Computed values

Q: What does rev-vdW-DF2 give for an adatom of Ag on free-standing monolayer 2H-WSe2 (remark: not checked against measurements)?
A: The E^f[D^0] with fcc Ag as the Ag reservoir is 2.17 eV.